{"formula": "H interstitial at the (011) twin boundary of MnP-type NiSi", "case": "solute coverage 1.51 atoms/nm²", "xc": "r2SCAN", "remark": "not checked against measurements", "segregation energy from the same sort of site in bulk NiSi (negative if bound) (most stable site) [eV]": -0.12}